orthorhombic BaSbF5 (space group Pbcm, No. 57), at 300 K
functional: r2SCAN
κ_lat: 0.86 W/m·K
phonon thermal conductivity of the isotopically pure crystal: 0.86 W/m·K
lattice thermal conductivity at a crystallite size of 100 nm: 0.78 W/m·K
lattice heat diffusivity: 0.41 mm²/s
volumetric heat capacity at constant volume: 2.10 MJ/(m³ K)
Cv-weighted anharmonic phonon linewidth as % of frequency: 6.9

cubic Ga5Bi3O12 (space group Ia-3d, No. 230)
functional: r2SCAN
vibrational free energy at 50 K: 60 meV atom⁻¹
vibrational free energy at 100 K: 58 meV atom⁻¹
vibrational free energy at 200 K: 46 meV atom⁻¹
vibrational free energy at 298 K: 27 meV atom⁻¹
vibrational free energy at 600 K: -69 meV atom⁻¹
vibrational free energy at 1000 K: -252 meV atom⁻¹

triclinic CrZnSF5 (space group P1, No. 1)
functional: r²SCAN+U and HSE06
highest LO frequency of the IR-active modes: 650 1/cm

farringtonite-type Co3P2O8 (space group P2_1/c, No. 14)
functional: r²SCAN+U
square root of the a-axis mean-square displacement of Co at 298 K: 0.084 Å
root-mean-square displacement of cobalt atoms along b at 298 K: 0.077 Å
rms thermal displacement of Co atoms parallel to c at 298 K: 0.086 Å
square root of the a-axis mean-square displacement of P at 298 K: 0.070 Å
root-mean-square displacement of phosphorus atoms along b at 298 K: 0.072 Å
rms thermal displacement of P atoms parallel to c at 298 K: 0.078 Å

cubic InCu4Sc (space group F-43m, No. 216)
functional: r2SCAN
average phonon frequency of the Sc atoms: 188 1/cm
average phonon frequency of the Cu atoms: 164 1/cm
average phonon frequency of the In atoms: 118 1/cm

orthorhombic CdMg3O4 (space group Cmmm, No. 65), at 300 K
functional: r2SCAN
κ_lat: 8.8 W/m·K
phonon thermal conductivity of the isotopically pure crystal: 9.1 W/m·K
lattice thermal conductivity at a crystallite size of 100 nm: 6.1 W/m·K
lattice heat diffusivity: 2.8 mm²/s
volumetric heat capacity at constant volume: 3.18 MJ/(m³ K)
Cv-weighted anharmonic phonon linewidth as % of frequency: 2.2

rhombohedral Rb2TiI6O18 (space group R-3, No. 148), at 300 K
functional: r2SCAN
κL along a in a single 100 nm grain: 1.0 W/m·K
lattice thermal conductivity along the b axis within a single 100 nm grain: 1.0 W/m·K
lattice thermal conductivity along the c axis within a single 100 nm grain: 1.1 W/m·K

AgCu3In4Te8 (space group P1)
functional: r²SCAN+rVV10 and r²SCAN
remark: signs depend on the cell's orientation
d11: 0.0 pC/N
d12: 0.4 pC/N
d13: -0.4 pC/N
d14: -0.6 pC/N
d15: 0.0 pC/N
d16: 0.1 pC/N

tetragonal MoGd2O6 (space group I-42m, No. 121)
functional: r2SCAN
remark: has imaginary modes
most imaginary phonon frequency: -85 1/cm
high-frequency edge of the phonon DOS: 979 1/cm
ωLO,max at Γ: 974 1/cm

triclinic Y2SrSi3O10 (space group P-1, No. 2), at 300 K
functional: r2SCAN
median phonon mean free path for heat conduction: 19 nm
median group velocity vg of the heat carriers: 2.9 km/s
median lifetime of the phonons responsible for heat conduction: 5.9 ps

tetragonal ReTi2B2 (space group P4/mbm, No. 127), electrons as charge carriers
functional: r²SCAN+SOC
remark: The undoped crystal's own electrons and holes change the coefficient by 10 μV/K or more up to 10²¹ per cm³ at 300 K, up to 10²¹ at 600 K and up to 10²¹ at 900 K, and the second set's often at heavier doping and lower temperature too. Those values, of which some even have their sign reversed, hang on the overlap, and on giving electrons and holes the same relaxation time. r2SCAN can close a real gap. HSE06 gives these bands no gap
Seebeck coefficient S at T = 300 K and doping concentration 1e+18 cm⁻³: 3 μV/K
Seebeck coefficient S at T = 300 K and doping concentration 1e+19 cm⁻³: 3 μV/K
Seebeck coefficient S at T = 300 K and doping concentration 1e+20 cm⁻³: 2 μV/K
Seebeck coefficient S at T = 300 K and doping concentration 1e+21 cm⁻³: 0 μV/K

NaCl-type LaP, La 3d XPS peak, reference: fcc lanthanum, in space group 225
functional: r2SCAN
BE shift: 0.47 eV
initial-state core-level shift: -1.04 eV
core-hole screening contribution to the binding energy shift: 1.50 eV

orthorhombic ZnCaSrP2 (space group Cmc2_1, No. 36)
functional: r2SCAN
average on-site force constant of Sr: 84 N/m
average on-site force constant of Ca: 70 N/m
average on-site force constant of Zn: 98 N/m
average on-site force constant of P: 109 N/m

orthorhombic ZnCdS2 (space group Pmc2_1, No. 26), holes
functional: r²SCAN+SOC
maximum PF/τ at 300 K: 10 ×10¹⁰ W/(m K² s)
maximum PF/τ at 600 K: 31 ×10¹⁰ W/(m K² s)
maximum PF/τ at 900 K: 54 ×10¹⁰ W/(m K² s)

orthorhombic SnAlBa2S5 (space group Cmc2_1, No. 36)
functional: r²SCAN+rVV10
remark: has imaginary modes; without LO-TO splitting
highest Γ-point phonon frequency: 480 1/cm

orthorhombic ZrGeTeSe3 (space group Cmc2_1, No. 36)
functional: r²SCAN and r²SCAN+rVV10
low-frequency dielectric constant: 13.8